- ordered KBr₀.₅Cl₂.₅ [C2/m]: r2SCAN meta-GGA r2SCAN electronic dielectric constant 3.24
- ordered CsHg₀.₅Cd₀.₅Br₃ [P3̄m1]: r2SCAN meta-GGA r2SCAN electronic dielectric constant 3.52
- β-MoZnO₄: r2SCAN meta-GGA r2SCAN electronic dielectric constant 5.52
- InSbO₃ [R3m]: r2SCAN meta-GGA r2SCAN electronic dielectric constant 4.09
- MgTlCl₃ [Pm3̄m]: r2SCAN meta-GGA r2SCAN electronic dielectric constant 3.55
- InCuGeSe₄ [I4̄]: r2SCAN meta-GGA r2SCAN electronic dielectric constant 9.11
- TiRb₂O₃ [Cmcm]: r2SCAN meta-GGA r2SCAN electronic dielectric constant 2.77
- ordered W₀.₅Mo₀.₅Se₂ [P6̄m2]: r2SCAN meta-GGA r2SCAN electronic dielectric constant 10.67
- TlSiH₂Cl [P2₁/m]: r2SCAN meta-GGA r2SCAN electronic dielectric constant 3.96
- Sr2(NO3)(OH)3 [P-62m]: r2SCAN meta-GGA r2SCAN electronic dielectric constant 2.70
- ScBa₂HO₃ [P4/nmm]: r2SCAN meta-GGA r2SCAN electronic dielectric constant 4.04
- ordered NaI₀.₇₅Br₀.₂₅ [Pm3̄m]: r2SCAN meta-GGA r2SCAN electronic dielectric constant 3.09
- Bi₄O₇ [P1̄]: r2SCAN meta-GGA r2SCAN electronic dielectric constant 6.16
- 2D layered perovskite Cs₃Sb₂I₉: r2SCAN meta-GGA r2SCAN electronic dielectric constant 5.44
- Sr₄As₂O [I4/mmm]: r2SCAN meta-GGA r2SCAN electronic dielectric constant 6.70
- VZnAgO₄ [I4̄]: r2SCAN meta-GGA r2SCAN electronic dielectric constant 3.90